First-principles data

## As2 Co1 F12 (No. 2)
r2SCAN+U+rVV10 results
field gradient Vzz (Co): 8.68 ×10²¹ V/m²
field gradient's asymmetry (Co): 0.22
quadrupole coupling size (Co): 88.2 MHz
highest NQR line (Co): 18.8 MHz
field gradient Vzz (As): 3.38 ×10²¹ V/m²
field gradient's asymmetry (As): 0.20